First-principles data

LuNi2Si2 in I4/mmm
functional: SOGGA
density of states within about 0.2 eV of the Fermi level: 0.606 states/eV per atom

Mo2RhAl in Pmmm
functional: vdW-DF-C09
density of states within about 0.2 eV of the Fermi level: 0.592 states/eV per atom
mean Fermi velocity: 4.136 10⁵ m/s

HfPdCuSn in F-43m
functional: r2SCAN+SOC
density of states within about 0.2 eV of the Fermi level: 0.321 states/eV per atom
mean Fermi velocity: 7.297 10⁵ m/s

RuAl7 in P2/m
functional: PBEsol
density of states within about 0.2 eV of the Fermi level: 0.388 states/eV per atom
shear modulus (Hill average): 46.20 GPa
Young's modulus (Hill average): 121.5 GPa
Poisson's ratio (Hill average): 0.315
longitudinal speed of sound in a polycrystal: 6.585 km/s
transverse speed of sound in a polycrystal: 3.424 km/s

CaAg5 in F-43m
functional: SCAN
density of states within about 0.2 eV of the Fermi level: 0.414 states/eV per atom

SrPtGa in P63/mmc
functional: HSE06
density of states within about 0.2 eV of the Fermi level: 0.489 states/eV per atom

Au2As in Immm
functional: PBEsol
density of states within about 0.2 eV of the Fermi level: 0.329 states/eV per atom
mean Fermi velocity: 8.280 10⁵ m/s
Drude plasma energy (mean over directions): 5.738 eV
resistivity times mean free path, ρλ (mean over directions): 13.03 10⁻¹⁶ Ω m²

IrNiCu in I4mm
functional: MS0
density of states within about 0.2 eV of the Fermi level: 1.147 states/eV per atom
mean Fermi velocity: 3.017 10⁵ m/s

PtPdGeSi in Pmn21, keeping the PtNiGeSi lattice
functional: vdW-DF-C09
density of states within about 0.2 eV of the Fermi level: 0.228 states/eV per atom

TiCu2Al2 in I4/mmm
functional: LDA+SOC
density of states within about 0.2 eV of the Fermi level: 0.620 states/eV per atom
largest spin moment on one atom: 0.018 μB

RhNiZn2 in P4/mmm
functional: vdW-DF-cx
density of states within about 0.2 eV of the Fermi level: 0.349 states/eV per atom
mean Fermi velocity: 5.046 10⁵ m/s

SrAg5 in F-43m, keeping the LaAg5 lattice
functional: mBEEF
density of states within about 0.2 eV of the Fermi level: 0.455 states/eV per atom